compound	symmetry	system	functional	remark	vF (Fermi-surface average) [×10⁵ m/s]
Rh3La	P63/mmc	r2SCAN lattice parameters and atomic positions	DFT-r2SCAN	-	3.50
La3Ru8B6	Fmmm	r2SCAN structure, axes a < b < c	DFT-r2SCAN	-	2.88
tetragonal Mo2B	-	r2SCAN lattice parameters and atomic positions	DFT-r2SCAN	the lattice has imaginary phonons at 295 K in one or more functionals	5.30
kingstonite (Rh3S4)	-	DFT-r2SCAN optimised structure, c0 < a0 < b0	LAK	-	2.64
TiCuSi	Pnma	r2SCAN structure, axes b < a < c	DFT-PBEsol	-	2.45
Heusler InAu2Sc	-	r2SCAN lattice parameters and atomic positions	LAK	-	8.68
ZnLi2Si	P63/mmc	r2SCAN lattice parameters and atomic positions	LAK	-	7.24
Hf3Cu4Ge2	P-62m	r2SCAN structure	LAK	-	3.60
GaNiHf	P-62m	r2SCAN lattice parameters and atomic positions	r²SCAN + spin-orbit coupling	-	4.72
shandite-type Sn2Ni3S2	R-3m	r2SCAN lattice parameters and atomic positions	DFT-PBEsol	-	3.76
Rh2Ge	Pnma	at the r2SCAN equilibrium geometry, lattice constants ordered b < a < c	DFT-HSE06	-	3.53
Ni4HfP2	P42/mnm	r2SCAN lattice parameters and atomic positions	r²SCAN + spin-orbit coupling	-	2.77
Ga2Mg	Pbam	DFT-r2SCAN optimised structure, c0 < a0 < b0	LAK	-	8.51
PdSe	P42/m	r2SCAN lattice parameters and atomic positions	DFT-PBEsol	its Fermi surface is small, so slight doping could change this greatly; it has a gap, or nearly one, in some functional, so may be no metal	2.62
C14 Os2Zr	-	r2SCAN lattice parameters and atomic positions	LAK	-	2.95
orthorhombic Ni2BaP4	-	crystal structure from r²SCAN, cell edges a, b, c in order of increasing length	DFT-HSE06	-	6.75
YB6	Pm-3m	r2SCAN lattice parameters and atomic positions	DFT-PBEsol	-	10.3
Zn2Ba	C2/c	structure relaxed with r2SCAN, axes chosen so that a > b > c	r²SCAN + spin-orbit coupling	in the main functional it relaxed into a higher symmetry	5.54
GaAu2Mg	P63/mmc	r2SCAN lattice parameters and atomic positions	LAK	-	12.5
6R-CaSi2	R-3m	r2SCAN structure	DFT-r2SCAN	-	6.50
TaNiB	Cmcm	r2SCAN structure, axes c < a < b	LAK	-	4.49
MoZrP	P-62m	r2SCAN lattice parameters and atomic positions	LAK	-	3.45
Ni2LaGe2	I4/mmm	r2SCAN lattice parameters and atomic positions	DFT-HSE06	-	6.76
Ir7Mg4As6	Im-3m	r2SCAN lattice parameters and atomic positions	DFT-r2SCAN	-	3.93
RuTiP	P-62m	r2SCAN lattice parameters and atomic positions	DFT-PBEsol	-	2.10
SnCaLi	P-6m2	r2SCAN lattice parameters and atomic positions	DFT-PBEsol	-	4.35
InPtLu	P-62m	r2SCAN lattice parameters and atomic positions	LAK	-	5.38
Ir2CaGe2	I4/mmm	r2SCAN lattice parameters and atomic positions	DFT-HSE06	-	8.57
Zn17La2	R-3m	r2SCAN lattice parameters and atomic positions	DFT-r2SCAN	-	7.28
Ti2Pd3	Cmcm	r2SCAN structure, axes c < b < a	DFT-r2SCAN	-	3.16
CuTi5Sb3	P63/mcm	r2SCAN lattice parameters and atomic positions	DFT-HSE06	-	3.96
RhB	P63/mmc	r2SCAN structure	LAK	-	8.67